Computed values

compound; symmetry; case; theory; remark; result; measured
molysite (FeCl3); R-3; -; HSE06; not the ground state; largest spin moment on one atom 4.166 μB; ordered moment = 4.3 μB (for Fe, 4.2 K)
Li2RaSiSe4; I-42m; on the lattice of Li2RaGeSe4; PET-MAD-S 1.6 (machine-learned potential); -; bulk modulus 31 GPa; -
Ag4SnTe4; I-42m; -; HSE06; -; calculated band gap 0.0 eV; -
Ca5B3O9F; Cm; +6.75% shear strain between [100] and [010]; HSE06; -; "calculated smallest direct gap 6.101 eV; median energy of the optical transitions 12.40 eV"; -
CuInSi2O6; R3; -; r²SCAN; -; formation energy -2.2 eV/atom; -
BaSrSnO4; Cmcm; -; HSE06; -; volume 16 Å³/atom; -
Sc4InSnC2; P-6m2; -; HSE06; -; formation energy -0.8 eV/atom; -
Nb4Ni; Fmmm; -; PBEsol; -; volume 16 Å³/atom; -
SiO2; P21/c; -1% biaxial strain in the (001) plane; LDA; -; calculated band gap 5.6 eV; unstrained SiO2 (quartz, P3121): band gap = 9.0 eV (approximate)
Mn2Fe2Ge2N; C2/m; -; PBEsol; -; volume 11 Å³/atom; -
MoP2; Cmc21; +1.6% biaxial strain in the (001) plane; PBEsol; -; "density of states within about 0.2 eV of the Fermi level 0.179 states/eV per atom; energy relative to the unstrained cell 8.729 meV/atom; mean in-plane stress, positive in tension 5.950 GPa"; -
ScRhGe; P-62m; -1.6% uniaxial strain along [11-20]; r²SCAN; -; mean transverse strain 0.491 %; -
Ca2SnO4; Fddd; -; r²SCAN; -; median energy of the optical transitions 8.843 eV; -
L12 Fe3Ga; -; -0.75% uniaxial strain along [111]; MN15-L; -; magnetic moment 1.9 μB/atom; -
BaWO4; Cmcm; -; r²SCAN; doubtful: two programs disagree under PBEsol; energy relative to the I41/a structure 93.00 meV/atom; -
Al4Nb3C6; R-3m; -; r²SCAN; -; formation energy -0.4 eV/atom; -
Cd5Al2; C2/c; on the lattice of Ag5Al2; AM05; -; density of states within about 0.4 eV of the Fermi level 0.333 states/eV per atom; -
FePd2Ga; P4/mmm; -; PBEsol; -; "Young's modulus (Hill average) 154.5 GPa; elastic constant C11 224.1 GPa; elastic constant C12 155.1 GPa; elastic constant C13 155.9 GPa; elastic constant C33 237.9 GPa; elastic constant C44 66.96 GPa"; -
HoCoC; P42/mmc; at 2.5 GPa; PBEsol+SOC; -; "density of states within about 0.2 eV of the Fermi level 1.573 states/eV per atom; largest spin moment on one atom 3.591 μB; largest orbital moment on one atom, in size 4.002 μB"; -
Ti; Fm-3m; -; PET-OMat-S (machine-learned potential); -; "shear modulus (Hill average) 34.29 GPa; Young's modulus (Hill average) 90.74 GPa; elastic constant C11 116.0 GPa; elastic constant C12 70.13 GPa; elastic constant C44 44.88 GPa; Poisson's ratio (Hill average) 0.323"; "Ti (P63/mmc): shear modulus = 45 GPa (polycrystal, 298 K, commercial purity, grade 1, typical, torsion), Poisson's ratio = 0.34 (>99% purity); Ti (hcp, P63/mmc): Young's modulus = 106 GPa"
C10H6S2; P-1; at 4 GPa; HSE06+D3(BJ); -; calculated band gap 2.7 eV; -
Sc2InO; R-3m; at 1.5 GPa; LDA; -; "density of states within about 0.2 eV of the Fermi level 0.311 states/eV per atom; mean Fermi velocity 4.884 10⁵ m/s"; -
Zr2Co2Li; Immm; -; PBEsol+DMFT; -; "largest lasting moment of a d shell in the paramagnet 0.136 μB; largest instantaneous moment of a d shell 1.430 μB; mass enhancement of the quasiparticles 1.189"; -
Sn6S5; C2/m; +0.8% uniaxial strain along [001]; r²SCAN; -; "longest distance from S to its first shell of neighbours 3.368 Å; mean transverse strain -0.344 %"; -